Computed values

Calculations on the barium calcium arsenide BaCa2As2 (space group P-3m1) with HSE06 yield a calculated E_g (direct) of 2.250 eV.